First-principles data

hybrid DFT (HSE06) gives an N DB with three Ga back bonds near the SiO2/GaN interfaces on the polar faces (0.9 Å into the GaN from interface 2, the N face, (000-1), of GaN against SiO2, total charge +1, reaction: N-H + H on an anion → bare N + H2) (remark: one path at one site in one model; the reactants have a lower arrangement; not checked against measurements) an initial state energy (EIS) with respect to the isolated neutral DB, gaseous H2 and a hole at the GaN valence band edge of -5.17 eV.

HISS gives a near-interface N dangling bond back-bonded to three Ga atoms in HfO2/GaN(0001) (1.1 Å into the GaN from interface 2, the N face, (000-1), of GaN against HfO2, total charge +1, reaction: among the atoms of N-H + H on an anion, a step that breaks N-H, Hf-O, O-H and Hf-H and forms N-Hf, N-H, O-Hf, O-H and Hf-O) (remark: one path at one site in one model; may include a change elsewhere in the stack; not checked against measurements) an initial state energy (EIS) with respect to the isolated neutral DB, gaseous H2 and a hole at the GaN valence band edge of -4.39 eV.

DFT (r2SCAN) gives a dangling bond of N3≡Si• type near the Si3N4 interface with both polar faces of GaN (5.1 Å into the amorphous Si3N4 from interface 2, the N face, (000-1), of GaN against Si3N4, total charge +1, reaction: Si-H + H on an anion → bare Si + H2) (remark: one path at one site in one model; the H2 is bound to the site; not checked against measurements) an initial state energy (EIS) with respect to the isolated neutral DB, gaseous H2 and a hole at the GaN valence band edge of -3.24 eV, a relative TS energy (reference: neutral dangling bond alone + H2 gas + hole at Ev of GaN) of -1.26 eV and an E_final − [E(isolated DB⁰) + E(H2, gas) + E(h⁺ at GaN VBM)] of -1.29 eV.